With DFT (r2SCAN), we obtain for Be3ZnTe4 (P-43m) a highest Γ-point phonon frequency of the simulation cell of 493.0 1/cm and an energy of mixing ΔE_mix (reference states: ZnTe and BeTe, both in space group F4̄3m) of 17.36 meV/atom.

Calculations on half-Heusler HfRhAs with PET-OMAD-S (machine-learned potential) yield a highest Γ-point phonon frequency of the simulation cell of 216.2 1/cm.

With DFT (PBEsol), we obtain for CdTi₂O₅ (Cmcm, no. 63) a highest Γ-point phonon frequency of the simulation cell of 960.2 1/cm.

With hybrid DFT (HSE06), we obtain for Cs₂RbTlPd₂S₄ (Cm, no. 8) a highest Γ-point phonon frequency of the simulation cell of 329.5 1/cm and an energy of mixing ΔE_mix (reference states: CsRbPdS₂ and CsTlPdS₂, both in space group Imm2) of -3.284 meV/atom.

Calculations on SbAsOS2 (Cmc21) with MACE-MPA-0+D3(BJ) (machine-learned potential) yield a highest Γ-point phonon frequency of the simulation cell of 553.3 1/cm.

Calculations on In₃GaAlAs₂Sb₃ (Cm, no. 8) with DFT (r2SCAN) yield a highest Γ-point phonon frequency of the simulation cell of 311.4 1/cm and an energy of mixing ΔE_mix (reference states: Ga₄AlAs₂Sb₃ and In₄AlAs₂Sb₃, both in space group Cm) of 2.567 meV/atom.

Calculations on Cs₃RbN₆I₂ (P4, no. 75) with DFT (r2SCAN) yield a highest Γ-point phonon frequency of the simulation cell of 2096 1/cm and an energy of mixing ΔE_mix (reference states: Rb₂N₃I and Cs₂N₃I, both in space group P4/mbm) of 3.003 meV/atom.

With hybrid DFT (HSE06), we obtain for Fr₂MgZnI₆ (P3̄m1, no. 164) a highest Γ-point phonon frequency of the simulation cell of 226.7 1/cm and an energy of mixing ΔE_mix (reference states: FrMgI₃ and FrZnI₃, both in space group P63/mmc) of -0.084 meV/atom.